First-principles data

[rev-vdW-DF2] bare ruthenium (0001) substrate, band of the C-H stretch of CH3 bonded to Ru and Si (the higher in wavenumber of 2 such; 2 modes per cell) at the reacting site before the step SiMe3* → SiMe2* + Me* (earlier: SiMe3(NMe2) dissociates at its bond to NMe2), computational cell 1.0 nm² in area (remark: such values missed their lab check in r2SCAN+rVV10): harmonic band position averaged over modes with intensities as weights = 2936 cm^-1
[DFT-PBEsol] α-cristobalite SiO2(101) slab bearing 4.9 single silanols (≡Si-OH) per square nanometer of surface, band of the O-H stretch of hydrogen-bonded OH bonded to Si (one mode per cell) at the reacting site after the step O-HfCl3* + H2S → O-HfCl2(SH)* + HCl (earlier: HfCl4 binds at O-H and loses Cl as HCl), computational cell 1.6 nm² in area (remark: such values missed their lab check in r2SCAN+rVV10; the product may have lower forms): harmonic normal-mode frequency = 3173 cm^-1